Computed values

crystal & space group & case & theory & result \\
\hline
KCu$_3$MnS$_4$ (potassium copper manganese sulfide) & P-43m & - & optB86b-vdW & magnetic moment 0.3 μB per atom \\
ordered WS$_{1.5}$Se$_{0.5}$ & - & 2D slab, +4% uniaxial strain along a shortest lattice vector & HSE & calculated smallest direct gap 2.052 eV \\